First-principles data

r2SCAN+U+rVV10 with independent particles and r2SCAN+U+rVV10's gap, where absorption reaches 1 per μm predicts that SrCrO2 (P4/mmm, No. 123) (gap: own, wavelength: 589, thickness: 500) (remark: by direct transitions alone, 0.58 eV above the indirect gap) has an absorption onset (α = 1 μm⁻¹) of 1.57 eV.
r2SCAN+rVV10 gives BaHfTe3 (Pnma, No. 62) a ρ of 6.98 g/cm³, an energy relative to competing phases of -2 meV per atom and a cohesive energy Ec of 4.72 eV per atom.